Within r2SCAN meta-GGA, HgGaAlGeAs₄ (space group P4̄2₁m) is found to have a G of 39 GPa and an elastic modulus of 97 GPa.